DFT (PBEsol) run on Cd3Zn2STe4 [No. 8] finished: lowest ω_opt(Γ) (< 0 if imaginary) = 31.88 cm⁻¹
DFT (PBEsol) run on Li4AgCl5 [R3m], +2% uniaxial strain along [1-100], other dimensions held finished: lowest ω_opt(Γ) (< 0 if imaginary) = 22.12 cm⁻¹, orientationally averaged electronic relative permittivity εr,∞ = 2.781, n_avg (long-wavelength limit, mean over directions) = 1.668